1. TaN [P-62m], Ca on Ta's site, the lowest of the inequivalent sites: r²SCAN Bader charge of Ca 1.29 e, magnetic moment of Ca 0 μB, relaxation volume 4.6 Å³, shortest Ca-N distance 2.27 Å, shortest Ca-Ta distance 2.90 Å